Calculated properties

Mn<sub>3</sub>Fe (P4/mmm, tetragonal) | r²SCAN | absorption of a small sphere in water (400 to 700 nm) 12 μm²/μm³ | absorption of a small sphere in water (700 to 1350 nm) 2.7 μm²/μm³
Y<sub>2</sub>Rh<sub>5</sub>Zn<sub>2</sub>Sn (P4/mbm, tetragonal) | r²SCAN | absorption of a small sphere in water (400 to 700 nm) 18 μm²/μm³ | absorption of a small sphere in water (700 to 1350 nm) 4.9 μm²/μm³
tetragonal Cs<sub>2</sub>AgF<sub>4</sub> | r²SCAN | absorption of a small sphere in water (400 to 700 nm) 1.0 μm²/μm³ | absorption of a small sphere in water (700 to 1350 nm) 16 μm²/μm³
neodymium diantimonide (Cmce, orthorhombic) | r²SCAN+rVV10 | absorption of a small sphere in water (400 to 700 nm) 16 μm²/μm³ | absorption of a small sphere in water (700 to 1350 nm) 6.1 μm²/μm³
Ca<sub>2</sub>Rh<sub>3</sub>Ir<sub>3</sub>B<sub>4</sub> (P2/m, monoclinic) | r²SCAN | absorption of a small sphere in water (400 to 700 nm) 15 μm²/μm³ | absorption of a small sphere in water (700 to 1350 nm) 7.2 μm²/μm³
Ca<sub>3</sub>Rh<sub>2</sub>Cu (P4/mmm, tetragonal) | r²SCAN | absorption of a small sphere in water (400 to 700 nm) 34 μm²/μm³ | absorption of a small sphere in water (700 to 1350 nm) 5.0 μm²/μm³
NbVCr (Imma, orthorhombic) | r²SCAN | absorption of a small sphere in water (400 to 700 nm) 8.7 μm²/μm³ | absorption of a small sphere in water (700 to 1350 nm) 2.5 μm²/μm³
Zr2Ag3 (P4/nmm) | r²SCAN | absorption of a small sphere in water (400 to 700 nm) 17 μm²/μm³ | absorption of a small sphere in water (700 to 1350 nm) 4.5 μm²/μm³